Crystal	Symmetry	Method	Result
rhombohedral AlO₆Y₃	R3	DFT (PBEsol)	lattice parameter a 5.520 Å; lattice parameter c 14.17 Å
GeSi2N4	R3m	DFT-LDA	static relative permittivity 13.0